Calculated properties

Formula  Space group  System  Theory  Result
As2 Ga5 P3  R3m, no. 160  -  GGA-PBEsol  compression modulus 79 GPa
Cr1 Cs1 S2  R-3m, no. 166  Sb_S defect, 1 in every 14 substituted  r2SCAN+rVV10  net spin magnetic moment per cell 20 Bohr magnetons; largest single-site spin moment (m_max) 2.895 Bohr magnetons
filled skutterudite LaFe4P12  -  La_Fe^0 defect, 34-atom host supercell  GGA-PBE  electronic DOS in a window of about ±0.4 eV centered on the Fermi energy 0.149 states/eV per atom
Al2 Sb2 Ti1 Zr1  F222, no. 22  -  r²SCAN  electronic DOS in a window of about ±0.4 eV centered on the Fermi energy 0.425 states/eV per atom